Within PBE+D3(BJ), smithsonite (ZnCO3) (R-3c) (remark: doubtful: it includes the strain energy of another functional's geometry) is found to have a formation energy of -1.45 eV per atom. When it is measured, the formation enthalpy is -812.5 kJ/mol (smithsonite, 298 K).